Computed values

According to DFT-PBEsol, an Y(Hf) center in tetragonal HfO2 (1/8 substitution) has a total spin moment per cell of 0.986 Bohr magnetons and a maximum local spin moment of 0.067 Bohr magnetons.
According to mBJ, a Ge(B) center in calcite-type AlBO3 (1/8 substitution) has a total spin moment per cell of 1 Bohr magnetons and a maximum local spin moment of 0.465 Bohr magnetons.
According to DFT-PBE, Ga substituting for Si (site 1 of 5) in SnSi5C6 (P3m1) (1 in 15) (remark: doubtful) has a total spin moment per cell of 0.247 Bohr magnetons and a maximum local spin moment of 0.033 Bohr magnetons.
At the DFT-PBEsol level, a neutral Nb vacancy in BNbO4 (I41/amd) (36-atom cell) shows a total spin moment per cell of 5 Bohr magnetons and a maximum local spin moment of 0.441 Bohr magnetons.
According to DFT-PBE, a H(i)^0 center in barium titanium platinum oxide (Ba4Ti2PtO10) (Cmce) (calculated in a cell of 34 atoms) has a total spin moment per cell of 1 Bohr magnetons and a maximum local spin moment of 0.524 Bohr magnetons.
According to DFT (LDA), Ta substituting for Mo in Na2MoO4 (Fd-3m) (1 in 8) has a total spin moment per cell of 0.999 Bohr magnetons and a maximum local spin moment of 0.172 Bohr magnetons.
According to WC, Ga substituting for C in SiCO4 (P21) (1 in 4) has a total spin moment per cell of 1 Bohr magnetons and a maximum local spin moment of 0.169 Bohr magnetons.
According to DFT-r2SCAN, a neutral Zn vacancy in Mg4ZnO5 (R-3m) (40-atom cell) has a total spin moment per cell of 2 Bohr magnetons and a maximum local spin moment of 0.218 Bohr magnetons.
At the DFT-PBEsol level, an As(O) center (site 3 of 3) in sodium manganese oxide (Na14Mn2O9) (P-3) (1/9 substitution) shows a total spin moment per cell of 8.938 Bohr magnetons and a maximum local spin moment of 3.709 Bohr magnetons.
According to RPBE+D3, Zn substituting for Al (site 1 of 3) in GaAl3O6 (R3) (1 in 12) has a total spin moment per cell of 1 Bohr magnetons and a maximum local spin moment of 0.114 Bohr magnetons.
According to DFT-PBE, Cu substituting for Zn in Mg3Zn2O5 (C2/m) (1 in 6) has a total spin moment per cell of 0.999 Bohr magnetons and a maximum local spin moment of 0.587 Bohr magnetons.
At the DFT-PBE level, a Se(I) center in hexagonal LiI (1/18 substitution) shows a total spin moment per cell of 1 Bohr magnetons and a maximum local spin moment of 0.439 Bohr magnetons.
At the DFT-HSE06 level, a v(Cd)^0 center in wurtzite CdO (calculated in a cell of 36 atoms) shows a total spin moment per cell of 2 Bohr magnetons and a maximum local spin moment of 0.410 Bohr magnetons.
According to DFT-PBE, a neutral N vacancy (site 2 of 4) in TiMoN2 (P3m1) (32-atom cell) (remark: doubtful) has a total spin moment per cell of 2.324 Bohr magnetons.
At the DFT-PBE level, Ta substituting for Ti (site 1 of 2) in TiSiC2 (P3m1) (1 in 8) (remark: doubtful) shows a total spin moment per cell of 0.948 Bohr magnetons.
At the RPBE level, C substituting for N (site 5 of 6) in GaAlN2 (P3m1) (5.56% C) (remark: doubtful) shows a total spin moment per cell of 1 Bohr magnetons.